First-principles data

At the optB86b-vdW level, a 5-layer stack of WS2 in AbA BcB CbC BcB CbC stacking (site letters run upward through the stack, cations lowercase and anions uppercase) (remark: not checked against measurements) shows a spacing between the facing atomic planes of layers 1 and 2 (from the bottom) of 3.066 Å, a spacing between the facing atomic planes of layers 2 and 3 (from the bottom) of 3.074 Å, a spacing between the facing atomic planes of layers 3 and 4 (from the bottom) of 3.075 Å and a spacing between the facing atomic planes of layers 4 and 5 (from the bottom) of 3.076 Å. According to rev-vdW-DF2, AbA/CaC/AcA/CaC-stacked 4-layer MoS2 (site letters run upward through the stack, cations lowercase and anions uppercase) (remark: not checked against measurements) has a spacing between the facing atomic planes of layers 1 and 2 (from the bottom) of 3.019 Å, a spacing between the facing atomic planes of layers 2 and 3 (from the bottom) of 3.040 Å and a spacing between the facing atomic planes of layers 3 and 4 (from the bottom) of 3.041 Å. At the rev-vdW-DF2 level, AbA/BaB/AcA/CbC/BcB-stacked 5-layer WSe2 (site letters run upward through the stack, cations lowercase and anions uppercase) (remark: not checked against measurements) shows a spacing between the facing atomic planes of layers 1 and 2 (from the bottom) of 3.178 Å, a spacing between the facing atomic planes of layers 2 and 3 (from the bottom) of 3.187 Å, a spacing between the facing atomic planes of layers 3 and 4 (from the bottom) of 3.185 Å and a spacing between the facing atomic planes of layers 4 and 5 (from the bottom) of 3.177 Å. According to r2SCAN+rVV10, a 5-layer stack of BN in Ab Ca Bc Ab Ba stacking (site letters run upward through the stack, cations lowercase and anions uppercase) has a spacing between the facing atomic planes of layers 1 and 2 (from the bottom) of 3.277 Å, a spacing between the facing atomic planes of layers 2 and 3 (from the bottom) of 3.264 Å, a spacing between the facing atomic planes of layers 3 and 4 (from the bottom) of 3.261 Å and a spacing between the facing atomic planes of layers 4 and 5 (from the bottom) of 3.285 Å.